First-principles data

Y2Ir4GaGe3 (P-4m2) by SG4 => density of states within about 0.4 eV of the Fermi level 0.519 states/eV per atom
Ta5 Ti5 W2 (C2/m), neutral W antisite on the Ta site (W_{Ta}) (site 3 of 3), 36-atom cell by GGA-PBEsol => density of states within about 0.4 eV of the Fermi level 1.339 states/eV per atom
CrB-type MnB, B-site C (C_{B}), 25% C by GGA-PBEsol => density of states within about 0.4 eV of the Fermi level 0.617 states/eV per atom, spin polarisation near the Fermi level 10.42 %, net spin moment of the cell 6.488 μB, largest spin moment on one atom 1.674 μB
Al6 Fe1 Zn2 (P-62m), neutral Zn antisite on the Al site (Zn_{Al}) (13-fold site), 27-atom cell by BEEF-vdW => density of states within about 0.4 eV of the Fermi level 0.464 states/eV per atom
C15 TiCo₂, Ti-site Zn (Zn_{Ti}), 1 in 8 by GGA-PBEsol => density of states within about 0.4 eV of the Fermi level 1.389 states/eV per atom
C1 N1 Ta2 (P-6m2), N-site O (O_{N}) (site 2 of 2), 25% O by r²SCAN => density of states within about 0.4 eV of the Fermi level 0.381 states/eV per atom
Mg1 Mn1 Pd14 (P4/mmm), neutral Mn antisite on the Pd site (Mn_{Pd}) (site 1 of 5), 32-atom cell by OFR2 => density of states within about 0.4 eV of the Fermi level 1.073 states/eV per atom, spin polarisation near the Fermi level -2.34 %, net spin moment of the cell 16.27 μB, largest spin moment on one atom 4.053 μB
Ge2 Y1 (Fddd) by vdW-DF2 => density of states within about 0.4 eV of the Fermi level 0.371 states/eV per atom
ZrNb3Al2C2 (P3m1), N substituting for C (next to 3 Nb and 3 Zr), 1 in 8 by mTASK => density of states within about 0.4 eV of the Fermi level 0.321 states/eV per atom
Ga1 Pd1 (P2₁3), Ga-site Sn (Sn_{Ga}), 1 in 16 by GGA-PBEsol => density of states within about 0.4 eV of the Fermi level 0.242 states/eV per atom
Hf1 Ni1 Zn11 (P-1) by r2SCAN+SOC => density of states within about 0.4 eV of the Fermi level 0.296 states/eV per atom
Zr3HfTi2GeSi2 (Amm2) by r²SCAN => density of states within about 0.4 eV of the Fermi level 0.624 states/eV per atom, energy of mixing from Zr3Ti3GeSi2 and Zr3Hf3GeSi2 in the P-62m structure 6.136 meV/atom